Simulation summary

crystal & case & method & remark & reactive adsorption energy from the gas (negative if exothermic) [eV] \\
\hline
SiF$_{2}$/Si(100)-(2×1) with OH and H on opposite ends of each dimer and every OH on the same side of the row & coverage 0.85 per nm², reacted: SiOHF2 (with OH from the surface, on Si) & ωB97M-V//r²SCAN+rVV10 & not checked against measurements; other products may be lower & -2.28 \\
ClF$_{3}$(ads) on Si$_{0.5}$Ge$_{0.5}$(100)-(2×1)-H, with two H per dimer, one on each atom & coverage 0.82 per nm², reacted: split into Cl (on Si) and 3 × F (on Si), 3 Cl-F bonds opened & r²SCAN+rVV10 & not checked against measurements; one random arrangement of the alloy; other products may be lower & -10.01 \\
F$_{2}$/CoSi$_{2}$(111), clean surface, Si-Co-Si trilayer termination & coverage 0.91 per nm², reacted: split into 2 × F (on Si), 1 F-F bond opened & vdW-DF2 & not checked against measurements & -7.46 \\
HfCp(NMe2)3 adsorbed on bare RuAl(110) & coverage 1.00 per nm², reacted: split into HfC11H22N3 (on Al and Ru) and H (on Ru), 4 Hf-C and 1 C-H bonds opened & rev-vdW-DF2 & the same calculation in r2SCAN+rVV10 missed its lab check; other products may be lower & -2.84 \\